At the optB88-vdW//rev-vdW-DF2 level, the reaction Mo(Cp)* → Mo* + (Cp)* on Mo(110) precovered with 10.7 O per nm² (1.12 nm² cell) (remark: the same calculation in rev-vdW-DF2 missed its lab check on clean surfaces' barriers; the layer rearranges into a higher form than its reference, and a lower one may exist; the layer has a lower arrangement that the search missed; the saddle has no imaginary mode on a rigid slab; DFT didn't follow the whole path) shows an E<sub>a</sub> of the reverse step, with the products adsorbed apart as the reference of 1.65 eV.